Crystal; System; Functional; Remark; Result
H-terminated Si0.5Ge0.5(100)-(2×1) with one H per dimer atom; etch step (*Ge)2(*SiH)Ge• + HBr(g) → (*Ge)2(*SiH)GeBr + H(g) (the dangling bond taking Br from HBr), cell area 1.22 nm²; r2SCAN+rVV10; "not checked against measurements; one random arrangement of the alloy"; "adsorption energy before reaction (negative if bound) -0.28 eV; reaction energy (from the separated reactants to the separated products) 0.59 eV; reaction energy (from the separated reactants to the adsorbed products, before desorption) 0.58 eV; desorption energy of the gaseous product 0.01 eV"
low-cristobalite SiO2(101) carrying 4.9 single (Q³) SiOH groups per 100 Å²; "reaction O-AlBr2* + NH3 → O-AlBr(NH2)* + HBr (co-reactant's ligand exchange; following O-H* + AlBr3 → O-AlBr2* + HBr; the grafted Al is bonded to one O and one OH of the surface), cell area 1.63 nm²"; r2SCAN+rVV10; "not checked against measurements; includes a rearrangement of the surface"; adsorption energy before reaction (negative if bound) -1.22 eV
Si(110), with one H on each top Si atom; etch step (*Si)(*SiH)2Si• + CF3I(g) → (*Si)(*SiH)2SiI + CF3(g) (the dangling bond taking I from CF3I), 1.25 nm² cell; HSE06-D3(BJ)//r2SCAN+rVV10; not checked against measurements; "adsorption energy before reaction (negative if bound) -0.33 eV; reaction energy (from the separated reactants to the separated products) -0.75 eV; reaction energy (from the separated reactants to the adsorbed products, before desorption) -0.87 eV; desorption energy of the gaseous product 0.12 eV"
otherwise H-covered 4H-SiC(000-1) with bilayer steps; reaction H(g) + CH3* → CH4(g) (abstraction by a radical) at a surface Si atom at a step's edge, a neighbouring Si bears H, 2.62 nm² cell; rev-vdW-DF2//r2SCAN+rVV10; not checked against measurements; "adsorption energy before reaction (negative if bound) -0.10 eV; reaction energy (from the separated reactants to the adsorbed products, before desorption) -1.38 eV; desorption energy of the gaseous product 0.14 eV"
clean Ge(001)-(2×1); reaction H2Se(g) → SeH* + H* (dissociative adsorption) at neighbouring atoms of two dimers in one row (bare Ge and bare Ge), 2.56 nm² supercell; r2SCAN+rVV10; not checked against measurements; "adsorption energy before reaction (negative if bound) -0.87 eV; reaction energy (from the separated reactants to the product) -1.72 eV"
InN (0001) surface, 2×2, In adatoms, otherwise adsorbate-free; "reaction CH4(g) → CH3* + H* (dissociative adsorption; CH3 goes to the In rest atom and H to the In adatom) at an adatom and the nearest rest atom (bare In and bare In), 1.30 nm² supercell"; rev-vdW-DF2//r2SCAN+rVV10; "not checked against measurements; its electronic state is in doubt; the surface has already gained unpaired spins"; adsorption energy before reaction (negative if bound) -0.20 eV
β-Si3N4(0001), surface coverage 6.0 NH2 nm⁻² and 6.0 NH nm⁻²; reaction N-H* + TaCl5 → N-TaCl4* + HCl (first ligand exchange), 1.50 nm² supercell; HSE06-D3(BJ)//r2SCAN+rVV10; not checked against measurements; adsorption energy before reaction (negative if bound) -1.77 eV
bare (110) surface of InP; "etch step *PH + HCl(g) → Cl (on 1 In) + *PH-H (HCl splitting its H-Cl bond; once the site has reacted with 1 HCl), cell area 1.47 nm²"; r2SCAN+rVV10; not checked against measurements; "adsorption energy before reaction (negative if bound) -0.89 eV; reaction energy (from the separated reactants to the product) -0.56 eV"
bare amorphous HfO2; "etch step *HfF + HF(g) → *HfF-F + H (on 1 O), where F is shared with Hf (HF splitting its H-F bond; once the site has reacted with 1 HF), 1.19 nm² cell"; ωB97M-V//r2SCAN+rVV10; "not checked against measurements; one patch of a glass that a learned potential made"; "adsorption energy before reaction (negative if bound) -0.57 eV; reaction energy (from the separated reactants to the product) -0.53 eV"
hydroxylated α-Al2O3(0001) surface bearing 15.3 bridging OH per nm²; "reaction O-H* + InMe2(dmp) → O-InMe(dmp)* + CH4 (first ligand exchange; dmp = 3-dimethylaminopropyl), cell area 1.37 nm²"; rev-vdW-DF2//r2SCAN+rVV10; "not checked against measurements; a bond of the adsorbed molecule has already changed"; adsorption energy before reaction (negative if bound) -0.93 eV
hydrogen-passivated germanium (001) surface with 2×1 periodicity; "reaction Ga(CH3)3(g) + H* → Ga(CH3)2* + CH4(g) (exchange with a surface group; the two bonds swap partners) at a surface Sn atom next to Ge, 2.56 nm² supercell"; rev-vdW-DF2//r2SCAN+rVV10; not checked against measurements; "adsorption energy before reaction (negative if bound) -0.46 eV; reaction energy (from the separated reactants to the separated products) -1.30 eV; reaction energy (from the separated reactants to the adsorbed products, before desorption) -1.41 eV; desorption energy of the gaseous product 0.11 eV"